DFT results

Within PW91, a sheet of Sb2Se3 is found to have a theoretical widest gap in the density of states around EF of 0.827 eV and a theoretical HOMO-LUMO gap of 0.827 eV. Within PBEsol, a neutral P vacancy defect in Ga3PAs2 (P3m1) (24-atom cell, from the pure elements) (remark: doubtful) is found to have a ΔEf of 2.99 eV. Within PBEsol, the (11-20) surface of Ge3SSeTe (P3m1) (9.9 Å film) is found to have an ionization potential of 4.69 eV. Within r2SCAN+D3(BJ), a neutral Ti interstitial in 1T-TiS2 (P-3m1) (27-atom cell, Ti-rich) is found to have a ΔEf of -2.98 eV. A neutral Si interstitial in SnSiC2 (P63mc) (32-atom cell, from the pure elements) was studied in PBE+rVV10L (remark: doubtful: it includes the strain energy of another functional's geometry), where its ΔEf equals 6.05 eV. Within r2SCAN, AlIn5WO12 (P1) is found to have a ΔE_mix vs. R-3 Al6WO12 and R-3 In6WO12 of 16.55 meV/atom. The (100) surface of HfZr2N3 (C2/m) (20.6 Å film) was studied in rev-vdW-DF2, where its E_vac − EF equals 2.68 eV. Within PBE, a neutral Sc vacancy defect in spinel Sc2ZnS4 (28-atom cell) is found to have an average nearest-neighbor outward relaxation at the defect site of 0.098 Å and a largest host-atom relaxation distance of 0.197 Å. Within r2SCAN, the (100) surface of In2BSb3 (Imm2) (6.3 Å film) (remark: doubtful: it includes the strain energy of another functional's geometry) is found to have a surface energy per unit area of 0.46 J m⁻². Within PBEsol, ZnGePAs (11-20) (R3m) (3.9 Å film) is found to have a surface energy per unit area of 0.57 J m⁻². S substituting for Br in AuBr (Fddd) (under +2% of biaxial strain in the (110) plane, 6.25% S) was studied in HSE06+D3(BJ), where its theoretical widest gap in the density of states around EF equals 1.677 eV, its theoretical HOMO-LUMO gap equals 1.407 eV, its total spin moment ms of the cell equals 1 μ_B and its maximum site-projected spin moment equals 0.448 μ_B. nickel (111) (Fm-3m) (8.1 Å film) was studied in PET-OMat-S (machine-learned potential), where its surface energy per unit area equals 2.05 J m⁻². In experiments on Ni (Fm-3m), the mean surface energy is 2.28 J/m² (solid-vapor surface).